First-principles data

r²SCAN+rVV10 run on Pb2CdO2Cl2 (C2/m) finished: calculated band gap = 2.73 eV
r2SCAN meta-GGA run on HoNi2Ge2 (I4/mmm) (remark: 4f levels left out) finished: calculated band gap = 0.00 eV